{"formula": "polar Pca2₁ phase of ZrO2 with 3.12 cat.% Zn and compensating vacancies on 1.56% of O sites", "case": "-2% biaxial strain relative to the polar phase's (001) plane, lowest-energy orientation for this phase, one Zr31ZnO63 SQS cell", "xc": "HSE06 on r²SCAN+rVV10 geometries", "remark": "not checked against measurements", "energy difference from the polar Pca2_1 film, E − E_film(Pca2_1) [meV per formula unit]": -22.1}
{"formula": "m-ZrO2 (P21/c)", "case": "pinned to the (011) surface mesh of the polar phase at +1% biaxial strain, own lowest-energy film orientation", "xc": "DFT (PBEsol)", "remark": "not checked against measurements", "energy difference from the polar Pca2_1 film, E − E_film(Pca2_1) [meV per formula unit]": 58.3}
{"formula": "nitrogen-doped polar orthorhombic HfO2 (space group Pca2_1), N on 3.12% of anion sites, compensating V_O on 1.56% of O sites", "case": "Hf32O61N2 cell, energetically most favorable orientation of this phase when held to the polar phase's (001) plane at 0% equibiaxial strain", "xc": "DFT (PBEsol)", "remark": "not checked against measurements", "energy difference from the polar Pca2_1 film, E − E_film(Pca2_1) [meV per formula unit]": 0.0}
{"formula": "polar Pca2₁ phase of HfO2 with 6.25 cat.% Sc and compensating vacancies on 1.56% of O sites", "case": "0% biaxial strain relative to the polar phase's (001) plane, lowest-energy orientation for this phase, one Hf30Sc2O63 SQS cell", "xc": "DFT (r2SCAN)", "remark": "not checked against measurements", "energy difference from the polar Pca2_1 film, E − E_film(Pca2_1) [meV per formula unit]": 0.0}